Computed values

* amorphous HfO2 surface at a coverage of 6.7 F atoms per nm², C atom (bonded to 3 H and O) of intact adsorbed MeOH, coverage 0.84 per nm²: PBEsol ΔSCF on r2SCAN+rVV10 geometries (remark: not checked against measurements; one small patch, and a learned potential made the glass; the surface is metastable, as it has a lower form; a bond of the surface opens) core-level C 1s binding-energy shift (relative to C bonded to 3 H and O in gaseous MeOH) 0.09 eV
* hydroxylated α-Al2O3(0001) termination with 15.3 μ-OH/nm², C atom (in a molecule with no bond to the surface; bonded to 2 H and 2 C; one of 2 alike) of intact adsorbed BuNH2, coverage 0.73 per nm²: HSE06 ΔSCF on r2SCAN+rVV10 geometries (remark: not checked against measurements) core-level C 1s binding-energy shift (relative to C bonded to 2 H and 2 C in gaseous BuNH2, a mean over 2 such atoms) -0.93 eV
* α-cristobalite SiO2(101) with 2.4 OSiMe3 and 2.4 OH per nm², C atom (in a molecule with no bond to the surface; bonded to 2 H, C and Si) of intact adsorbed (3-aminopropyl)triethoxysilane, coverage 0.61 per nm²: r2SCAN ΔSCF on r2SCAN+rVV10 geometries (remark: not checked against measurements; one of several forms of this termination) core-level C 1s binding-energy shift (relative to C bonded to 2 H, C and Si in gaseous APTES) -0.45 eV, initial-state part of the C 1s shift (relative to C bonded to 2 H, C and Si in gaseous APTES) 0.33 eV, final-state (screening) part of the C 1s shift (relative to C bonded to 2 H, C and Si in gaseous APTES) -0.78 eV
* bare Ru(0001) surface, C atom (in C6H6N; bonded to H and 2 C, and to Ru of the surface; C-C 1.43 to 1.44 Å, C-surface Ru 2.17 Å; one of 3 alike) of the adsorbed product of the step aniline → NHPh* + H* (aniline dissociates at a bond to H), coverage 0.99 per nm²: RPBE ΔSCF on r2SCAN+rVV10 geometries (remark: not checked against measurements; the product may have lower forms) core-level C 1s binding-energy shift (relative to C bonded to H and 2 C in gaseous aniline, C-C 1.39 to 1.40 Å, after adding the adsorbate-free surface's work function) -0.70 eV